reaction SiI* → I* + Si* on Ru/Si-terminated CsCl-type RuSi(110) | harmonic transition-state theory on r2SCAN+rVV10//rev-vdW-DF2 (remark: the same calculation in rev-vdW-DF2 missed its lab check on barriers) | log10 k_fwd (s⁻¹) at 200 °C 8.1 | log10 k_fwd (s⁻¹) at 300 °C 8.9 | log10 k_fwd (s⁻¹) at 400 °C 9.4 | common logarithm of the rate constant of the back reaction in s⁻¹ per site, at 300 °C and unit coverages 8.6
electron-induced loss of a singly charged oxygen cation from gas-phase PbOF leaving neutral PbF and 2 free electrons | PBE0-D3(BJ)//ωB97X-D3(BJ) (remark: not checked against measurements) | thermodynamic threshold energy at 0 K 16.53 eV